Computed values

Calculations on carbon substituting for oxygen together with added hydrogen near the amorphous HfO2/amorphous InGa3Zn2O8 interface (6.8 Å from interface 2 on the amorphous InGa3Zn2O8 side) with HSE06 (remark: one site in one model; one charge is only metastable; the glass itself may hold the carrier; includes a wider rearrangement of the stack; this method missed its lab check) yield a transition level above valence band of amorphous InGa3Zn2O8 (+1/0) of 3.46 eV.

Calculations on N on O's site near the interface of amorphous Al2O3 on amorphous InGa3Zn2O8 (0.7 Å into the amorphous Al2O3 from interface 1, at a site bonded to 3 Al) with HSE06 (remark: one site in one model; includes a wider rearrangement of the stack; not converged with the cell's size; this method missed its lab check) yield a transition level above valence band of amorphous InGa3Zn2O8 (+1/0) of 1.98 eV, a transition level below conduction band of amorphous InGa3Zn2O8 (+1/0) of 0.88 eV, a transition level above valence band of amorphous Al2O3 (+1/0) of 1.71 eV and a transition level below conduction band of amorphous Al2O3 (+1/0) of 3.73 eV.